First-principles data

Fe2Pd6Sb (space group Fmmm), 121Sb Mössbauer spectrum; r²SCAN; isomer shift (IS) at the Sb site relative to InSb 2.43 mm/s; Mössbauer quadrupole coupling of antimony 1.31 mm/s; Sb-site V_zz -2.99 ×10²¹ V/m²; Sb-site field-gradient asymmetry parameter 0.52
orthorhombic Mg2CuZn2 (space group No. 36); r²SCAN; Im ε_inter at ħω = 0.5 eV 71; Im ε_inter at ħω = 0.75 eV 75; Im ε_inter at ħω = 1 eV 62; Im ε_inter at ħω = 1.25 eV 64; Im ε_inter at ħω = 1.5 eV 54; Im ε_inter at ħω = 2 eV 20
orthorhombic CrNiRhIr (space group No. 25); r²SCAN; Im ε_inter at ħω = 3 eV 22; Im ε_inter at ħω = 5 eV 6.2
cubic KCdF3 (space group Pm-3m); r²SCAN; number of electrons in occupied 3p states per K atom 6.0; occupied K 3p band center relative to the valence band maximum -11.41 eV; number of electrons in occupied 4d states per Cd atom 9.9; occupied Cd 4d band center relative to the valence band maximum -5.20 eV; number of electrons in occupied 2p states per F atom 5.8; occupied F 2p band center relative to the valence band maximum -2.20 eV
orthorhombic FrLa2F7 (space group No. 65); r²SCAN; valence-band separation E_v1 − E_v2 0.00 eV
tetragonal MgPt9Zn2 (space group No. 123); r²SCAN; interband ε_2 averaged over 800–2500 nm 37
Ni3CoS4 (space group P-43m); r²SCAN; Ni-site V_zz -0.43 ×10²¹ V/m²; Ni-site field-gradient asymmetry parameter 0.00; Ni quadrupolar coupling constant C_Q (absolute value) 1.68 MHz; maximum nickel nuclear quadrupole resonance (NQR) frequency 0.842 MHz; Co-site V_zz 0.00 ×10²¹ V/m²; S-site V_zz 2.00 ×10²¹ V/m²
tetragonal La5Au4Ga (space group No. 123); r²SCAN; unscreened Drude plasma energy 4.14 eV; lowest bare plasma energy over all polarisations 3.48 eV; lowest plasmon energy 11.67 eV; Q_LSP (−ε′/ε″) at 633 nm 0.39; solar-weighted absorptance of an optically thick sample 37 %; daylight transmittance of a 10 nm film 30 %
Na4ZnO3 (space group Cc); HSE; computed min. direct gap 2.79 eV; computed E_gap with SO coupling 2.79 eV
orthorhombic FrZnAmTe3 (space group No. 63); r²SCAN+rVV10; partial DOS of Zn 3d states at E_F per eV and Zn atom 0.006; partial DOS of Am 6d states at E_F per eV and Am atom 0.070; partial DOS of Am 5f states at E_F per eV and Am atom 1.50; partial DOS of Te 5s states at E_F per eV and Te atom 0.003; partial DOS of Te 5p states at E_F per eV and Te atom 0.27
CaNi4Zn (space group F-43m); r²SCAN; number of electrons in occupied 3d states per Ni atom 9.0; band center ε_3d − E_F of occupied Ni states -1.76 eV; number of electrons in occupied 3d states per Zn atom 10; band center ε_3d − E_F of occupied Zn states -7.20 eV
tetragonal Ca4RhAu (space group No. 123); r²SCAN; partial DOS of Ca 3d states at E_F per eV and Ca atom 0.23; partial DOS of Rh 4d states at E_F per eV and Rh atom 0.13; partial DOS of Au 5d states at E_F per eV and Au atom 0.013
trigonal BiTiRuO6 (space group No. 149); r²SCAN; average Bader volume of Bi 17.5 Å^3; average Bader volume of Ti 6.8 Å^3; average Bader volume of Ru 9.9 Å^3; average Bader volume of O 13.3 Å^3
triclinic NiCo5O12 (space group No. 2); r²SCAN+U+rVV10; formation energy from the elements -0.8 eV per atom
Li4WO5 (space group P-1); r²SCAN; C45 25.4 GPa; C46 10.9 GPa; C56 1.5 GPa
monoclinic MnSn2O2Br2 (space group No. 12); r²SCAN+U+rVV10; modulus of the Mn atomic spin moment with SO coupling 4.14 μB